Simulation summary

[r²SCANh] calcium selenite [P21/c], +1.5% biaxial strain in the (010) plane: theoretical lowest direct band-gap energy E_dir = 5.778 eV
[DFT-PBEsol] Ta5WV4 [P4/mmm]: density of electronic states g(E) within roughly 0.2 eV on either side of the Fermi level = 1.479 states/eV per atom
[MACE-MPA-0 (machine-learned potential)] CoPtCu3Al3 [P4mm]: bulk modulus B = 156 GPa
[DFT-HSE06] Cd8GaSi [P1]: heat of formation = 0.14 eV per atom
[WC] Cu2Ge [P4/nmm] (remark: doubtful: it includes the strain energy of another functional's geometry): total-energy difference E − E_Fm-3m = -125.4 meV atom⁻¹
[MACE-MPA-0 (machine-learned potential)] Ni3S [C2/m]: volume per atom = 12.0 Å3/atom
[DFT-PBEsol] Hf2NbSb [P4/mmm]: minimum optical phonon frequency ω_min at the Γ point (imaginary modes negative) = 99.38 1/cm
[PET-MAD-S 1.6+D3(BJ) (machine-learned potential)] NaMg2InSe4 [C2]: volume per atom = 27.7 Å3/atom